Computed values

hydroxylated (-111) surface of monoclinic HfO2 with 2.3 terminal and 2.3 bridging OH groups per nm², surface O atom (bonded to Hf, and to Hf of the adsorbate; 0.3 Å above the adsorbate-free surface's top heavy atom) beside the adsorbed product of the step O-H* + O-Hf(NMe2)3* → (O)2Hf(NMe2)2* + HNMe2 (earlier: Hf(NMe2)4 binds at O-H and loses NMe2 as HNMe2), surface coverage 0.76 nm⁻²; r²SCAN+rVV10 (remark: the product may have lower forms); bond length O-Hf: 2.01 Å; bond length O-Hf (to the adsorbate): 1.92 Å